Simulation summary

Task: estimate the HSE06 on r2SCAN geometries result for an O atom (bonded to 1 In, 1 Ga and 1 Zn; 2.75 Å from the defect) at interstitial H (charge -1; as H on metal; nearest metals Ga at 1.6 Å, Ga at 2.2 Å, In at 2.2 Å, Ga at 2.8 Å and Zn at 3.0 Å) in amorphous InGaZnO4 (cooled at 270 K/ps) (remark: such values missed their lab check; a learned potential made the glass; usually not the lowest form at this charge; the sign means little, as η is near 1).
Answer: ¹⁷O C_Q 4.98 MHz